With PBE0, we obtain for HgCd5Se2Te4 [C2, #5] (remark: doubtful: it includes the strain energy of another functional's geometry) a formation energy referenced to the I-4m2 phases of Hg3SeTe2 and Cd3SeTe2 of 4.688 meV/atom.